First-principles data

| Crystal | Space group | Method | Remark | Result |
|---|---|---|---|---|
| C14H11O4Rb | C2/c | r2SCAN+rVV10 shifted to the HSE06 gap | - | real part of the refractive index for E ∥ b at 589 nm 1.58; n (λ = 589 nm, E at 38° to c) 1.85; principal refractive index at 589 nm (43° from a) 1.95 |
| Cu9O2(PO4)4(OH)2 | P-1 | r2SCAN shifted to the HSE06 gap | - | principal refractive index at 589 nm (40° from b) 1.83; principal refractive index at 589 nm (9° from a) 1.97; n (λ = 589 nm, E at 19° to c) 1.99 |
| AgZn3 | Pmm2 | r2SCAN meta-GGA | metallic, and in good metals electrons carry most of the heat | K/G 2.22; longitudinal elastic wave velocity (v_l) 4.37 km s⁻¹; v_t 2.32 km s⁻¹; v_m 2.59 km s⁻¹; θ_D 313 K; minimum lattice thermal conductivity 0.83 W/(m K) |
| KBa2ReO6 | P21/c | r2SCAN meta-GGA | - | formation energy -2.48 eV/atom |
| Li3Eu2NbN4 | C2/c | r2SCAN meta-GGA | - | mean atoms-in-molecules (AIM) charge on Li 0.86 e; mean atoms-in-molecules (AIM) charge on Eu 1.40 e; mean atoms-in-molecules (AIM) charge on Nb 2.13 e; mean atoms-in-molecules (AIM) charge on N -1.88 e |
| La3MnFeS7 | P63 | r2SCAN shifted to the HSE06 gap | - | n(0) 2.57; ε_∞ 6.63; refractive index n (λ = 589 nm) 2.81; birefringence Δn at long wavelengths 0.009; birefringence value (Δn) at λ = 589 nm 0.039; direct absorption edge (α = 1 μm⁻¹) 2.37 eV |
| KHgBr2Cl | P21/m | r2SCAN+rVV10 | - | distance between the nearest mercury and chlorine atoms 2.39 Å; distance between the nearest mercury and bromine atoms 2.52 Å; distance between the nearest potassium and chlorine atoms 3.11 Å |
| Sc4BiAsTe2 | P2/m | r2SCAN meta-GGA | - | dip position in the reflection spectrum 530 nm; minimum reflectance of the dip 33 % |
| Y2Co4InGe3 | P-4m2 | r2SCAN meta-GGA | - | electron occupation of the 5p subshell per indium atom 2.3; occupied In 5p band center relative to the Fermi level -3.81 eV; electron occupation of the 4s subshell per germanium atom 1.4; occupied Ge 4s band center relative to the Fermi level -9.20 eV; electron occupation of the 4p subshell per germanium atom 3.1; occupied Ge 4p band center relative to the Fermi level -3.47 eV |
| C4H16N2O10 | P-1 | r2SCAN+rVV10 | - | Bader volume averaged over C sites 6.2 Å3; Bader volume averaged over H sites 2.9 Å3; Bader volume averaged over O sites 15.3 Å3; Bader volume averaged over N sites 12.3 Å3 |
| Sr2MnPdO6 | R-3 | r2SCAN+U | - | effective mass of conduction electrons within the a–b plane 0.84 m0; electron effective mass along c 1.1 m0 |
| Ti2TaMo2 | R-3m | r2SCAN meta-GGA | - | electron occupation of the 3d subshell per titanium atom 2.8; occupied Ti 3d band center relative to the Fermi level -1.50 eV; electron occupation of the 5d subshell per tantalum atom 4.0; occupied Ta 5d band center relative to the Fermi level -1.96 eV; electron occupation of the 4d subshell per molybdenum atom 5.5; occupied Mo 4d band center relative to the Fermi level -1.93 eV |